Calculated properties

According to HSE06, Ti₄SiCN (Cmc2₁) has a DOS within ~0.4 eV of EF of 0.320 states/eV per atom and an alloy formation enthalpy from the Cmcm parent compounds Ti₄SiN₂ and Ti₄SiC₂ of -16.40 meV atom⁻¹.
According to PBEsol, neutral antisite nickel on the zirconium sublattice in Ni₄Zr₃Si₂ (P31m) (27-atom supercell) has a DOS within ~0.4 eV of EF of 0.767 states/eV per atom.
At the PBEsol level, neutral interstitial scandium in Sc₅CO₅ (C2/m) (33-atom supercell) shows a DOS within ~0.4 eV of EF of 0.234 states/eV per atom.
At the HSE12s level, neutral antisite aluminum on the cobalt sublattice in Al₃CoSc₂ (P6₃/mmc) (36-atom supercell) shows a DOS within ~0.4 eV of EF of 0.441 states/eV per atom.
According to PBEsol, Mn₂Zn₂Sn₂AgCuSe₈ (C2) has a DOS within ~0.4 eV of EF of 0.226 states/eV per atom, a spin polarisation near the Fermi level of -5.29 %, a largest local spin magnetic moment μ_spin of 3.980 μB and an alloy formation enthalpy from the I4̄ parent compounds CuSnZnMnSe₄ and AgSnZnMnSe₄ of 1.313 meV atom⁻¹.
At the r2SCAN-L level, Sc8As4S3 (C2/m) shows a DOS within ~0.4 eV of EF of 0.453 states/eV per atom.
According to LDA, neutral antisite titanium on the tantalum sublattice (site 1 of 2) in TiTa₂C₃ (P3̄m1) (48-atom supercell) has a DOS within ~0.4 eV of EF of 0.311 states/eV per atom.
At the optPBE-vdW level, zirconium incorporated on the hafnium sublattice in ordered Hf₂Ge₀.₅Si₀.₅ (P4/mcc) (1 out of 16) shows a DOS within ~0.4 eV of EF of 0.470 states/eV per atom.
At the LDA level, Co2Ni6SiGe3 (Pm) shows a DOS within ~0.4 eV of EF of 0.621 states/eV per atom.
At the LDA level, AlPt₅ (P4/mmm) shows a DOS within ~0.4 eV of EF of 0.998 states/eV per atom.
At the HSE06 level, Al₄Ni₂RhRu (P4/mmm) shows a DOS within ~0.4 eV of EF of 0.314 states/eV per atom.
At the PBEsol level, gold incorporated on the platinum sublattice in AlCu₃Pt₄ (C2/m) (1 out of 16) shows a DOS within ~0.4 eV of EF of 0.419 states/eV per atom.
According to LDA, a neutral carbon vacancy defect (site 2 of 2) in ZrHf₆C₃N₄ (C2/m) (42-atom supercell) has a DOS within ~0.4 eV of EF of 0.241 states/eV per atom.
At the LDA level, germanium incorporated on the arsenic sublattice in Sb₄AsTe₇ (P3̄m1) (1 out of 4) (remark: doubtful) shows a DOS within ~0.4 eV of EF of 0.348 states/eV per atom.
According to LDA, Cr₁₇SiAl₉ (I4mm) has a DOS within ~0.4 eV of EF of 0.778 states/eV per atom.
At the HISS level, sodium incorporated on the calcium sublattice (site 2 of 3) in ordered Sr₀.₅Ca₂.₅Mg₂ (P4/mmm) (1 out of 20) shows a DOS within ~0.4 eV of EF of 0.736 states/eV per atom.
At the LDA level, AgPS (Pnma) shows a DOS within ~0.4 eV of EF of 0.079 states/eV per atom.
At the vdW-DF3-opt1 level, Al₂Cu₃Ti (P6₃/mmc) shows a DOS within ~0.4 eV of EF of 0.475 states/eV per atom.
At the optB86b-vdW level, Ag₂CoSc₃ (Cmmm) shows a DOS within ~0.4 eV of EF of 0.809 states/eV per atom.
At the PBEsol level, CaSi2 (I41/amd) shows a DOS within ~0.4 eV of EF of 0.284 states/eV per atom.
According to rev-vdW-DF2, a neutral Ge vacancy in Sc3Ir3Ge2Si (P31m) (27-atom cell) has a DOS within ~0.4 eV of EF of 0.482 states/eV per atom.
According to PBEsol, C15 Rh₂Lu (Fd3̄m) has a DOS within ~0.4 eV of EF of 0.719 states/eV per atom.
At the optB88-vdW level, tungsten incorporated on the molybdenum sublattice in MoNbZr (Imma) (8.33% W doping) shows a DOS within ~0.4 eV of EF of 1.045 states/eV per atom.
According to r²SCAN, arsenic incorporated on the tellurium sublattice (next to 4 Ag and 2 Sb) in Ag₃SbTe₄ (C2/m) (1 out of 12) has a DOS within ~0.4 eV of EF of 0.424 states/eV per atom.